First-principles data

According to r²SCAN, Bi₂GeO₅ (space group C2/c) has a static εr of 40.1.